Simulation summary

PBE0 run on CdHg2Zn2Te5 (Cm), neutral Hg-on-Zn antisite (site 2 of 2), 30-atom cell finished: computed largest gap near E_F = 1.931 eV, computed E_gap (HOMO-LUMO) = 1.931 eV
PBE run on ScInN2 (R-3m), (11-20) surface, 9.9 Å film finished: ionisation energy = 4.26 eV
PBEsol+D3(BJ) run on Bi3 Sb1 Se1 Te5, isolated sheet (remark: doubtful) finished: ionisation energy = 5.32 eV
PBEsol run on Ni7 Ru1 Si4(100) surface (C2/m, monoclinic), 5.1 Å slab finished: surface energy σ = 2.33 J m-2
PBEsol run on HfMoZrTi2N5 (Cm) finished: formation energy = -1.58 eV/atom
r²SCAN run on In2GaP3 (P3m1), Si substituting for P (site 5 of 6), 4.17% Si finished: cell parameter a = 4.071 Å, c lattice constant = 20.05 Å, average bond length at the dopant site (4 nearest neighbors) = 2.471 Å, ΔV_atom/V_atom = 0.255 %
r2SCAN+rVV10 run on Ga1 In5 Se4 Te2 (Cm, monoclinic), isolated sheet, 2-layer stack (remark: doubtful) finished: ionisation energy = 5.78 eV
PBEsol run on Ga1 In2 N5 Sc2 (R3m, rhombohedral), point defect C_N (next to 3 In and 3 Sc), site fraction 1/20 finished: cell parameter a = 3.191 Å, c lattice constant = 38.85 Å, average bond length at the dopant site (6 nearest neighbors) = 2.262 Å, ΔV_atom/V_atom = 0.572 %
r²SCAN run on Ge3 O8 Si1 (Immm, orthorhombic), point defect Va_O⁰ (site 2 of 3), 36-atom host supercell finished: mean outward NN displacement Δr around the defect = -0.166 Å, maximum host-atom displacement Δr_max = 0.647 Å
LDA run on HfPdAl (F-43m), (110) surface, 6.5 Å film finished: density of states N(E) averaged over approximately E_F ± 0.2 eV = 1.082 states/eV per atom
GLLB-SC run on Ge2 S1 Se1 (P2₁/m, monoclinic), isolated sheet, 2-layer stack finished: directional harmonic mean hole mass ⟨1/m_h*⟩⁻¹ = 0.353 m_0
r²SCAN run on Mo1 Se1 Te1 (P6₃mc, hexagonal) finished: directional harmonic mean hole mass ⟨1/m_h*⟩⁻¹ = 0.993 m_0